{"compound": "Ge4SeTe3", "space_group": "Cm", "system": "+1.8% shear strain between [010] and [001]", "method": "B1WC", "theoretical band gap [eV]": 0.84}